initially bare Cu(110), then modified (added Br: 11.2 per nm²), recoil ejection of Br from the surface, kick along the outward normal to the Br atom, which has 2 Br-Cu bonds to the surface and is outermost, 0.72 nm² cell at 0 K, one trajectory after a recoil of 4.446 eV by r²SCAN molecular dynamics -> Br rise (t = 16.46 fs) 0.53 Å, Br rise (t = 35.04 fs) 1.06 Å, Br rise (t = 56.96 fs) 1.59 Å, Br rise (t = 78.82 fs) 2.02 Å, Br rise (t = 110.67 fs) 2.53 Å, Br rise (t = 152.52 fs) 3.06 Å
HBr-modified a-InGaZnO₄ (0.9 HBr per nm² added to the bare surface), recoil ejection of Br from the surface, outermost Br atom with 2 Br-Zn bonds to the surface, 4.507 eV recoil along the outward surface normal, 1.16 nm² cell, 0 K, single trajectory by r²SCAN molecular dynamics (remark: the fragment may still share charge with the slab where its flight was stopped; a learned potential made the glass) -> Br rise (t = 16.3 fs) 0.52 Å, Br rise (t = 34.3 fs) 1.04 Å, Br rise (t = 53.8 fs) 1.52 Å, Br rise (t = 77.8 fs) 2.01 Å, Br rise (t = 107.8 fs) 2.52 Å